Q: What does HSEsol give for Cs3RbS2 [P-4m2] (at 0.5 GPa)?
A: The calculated bandgap is 2.77 eV.

Task: estimate the r2SCAN meta-GGA result for Sr2PbO4 [No. 11] (using the Sr2GeO4 cell parameters).
Answer: lowest q = 0 optical phonon frequency ν_opt (minus sign if imaginary) -154.6 cm^-1, average ε∞ 3.847 and directionally averaged long-wavelength refractive index 1.961

Task: estimate the HSEsol result for AuAlTe2 [I-42d].
Answer: calculated bandgap 1.04 eV

Q: What does r2SCAN+rVV10 give for H2Sn2SOI2 [Cm]?
A: The enthalpy of formation is -0.73 eV per atom.

Q: What does optB88-vdW give for Ta2VCu [No. 131]?
A: The calculated bandgap is 0.00 eV.

Task: estimate the r2SCAN+rVV10 result for MgCd2Te3 [No. 6] (remark: doubtful: it includes the strain energy of another functional's geometry).
Answer: formation energy referenced to the R3m phases of MgTe and CdTe 1.708 meV/atom

Task: estimate the r2SCAN meta-GGA result for CuSiAsO [R3m].
Answer: directional harmonic mean hole mass ⟨1/mh*⟩⁻¹ 0.491 m0

Q: What does GGA-PBEsol give for In2GeTe [No. 122] (remark: without LO-TO splitting)?
A: The highest optical phonon frequency at Γ is 238 cm^-1.